Calculated properties

Calculations on LaInO3(100) (Pnma) on top of As2S3(010) (P21/c) with r2SCAN+rVV10 yield a work of separation of 0.662 J/m², a shortest distance across of 1.80 Å and an interface dipole of -0.241 eV.
With r2SCAN+rVV10, we obtain for Fm-3m SrO(100) on Cmc21 Gd3GaO6(110) a work of separation of 1.10 J/m², a shortest distance across of 2.28 Å and an interface dipole of -0.435 eV.
With r2SCAN+rVV10, we obtain for FeB(210) (Pnma) on top of CoB(210) (Pnma) a work of separation of 5.11 J/m², a shortest distance across of 1.81 Å and a contact potential of -0.319 eV.
Calculations on P4/nmm CuMnAs(001) on Im-3m W(110) with r2SCAN+rVV10 yield a work of separation of 4.70 J/m², a shortest distance across of 2.55 Å and a contact potential of -0.237 eV.